First-principles data

Ba$_{2}$CaNi$_{3}$F$_{12}$ [R-3m, No. 166] by r²SCAN+U → electron effective mass m* 6.20 m_e